crystal	symmetry	case	theory	remark	isotropic hyperfine coupling constant of ⁶⁷Zn [MHz]	axial component (A∥ − A_iso)/2 of the ⁶⁷Zn hyperfine tensor [MHz]
B4 zinc oxide	-	Ag_Zn-N_O, charge +1, spin 1/2, about Cs symmetry, nucleus: Zn with 3 O at 1.94 to 1.96 Å, 3.09 Å from the atom with the most spin, mean of 2 alike	PBEsol on HSE06 geometries	this charge is never the stable one; the ground state is unsure; the isotropic part lacks core polarization	-16.7	-1.13
IGZO	P2/m	Au_Ga center, Ga and Zn ordered in rows, charge -1, spin 1/2, about Cs symmetry, nucleus: Zn with 5 O at 1.99 to 2.12 Å, 3.13 Å from the atom with the most spin, mean of 2 alike	PBEsol on HSE06 geometries	the isotropic part lacks core polarization	-4.32	0.10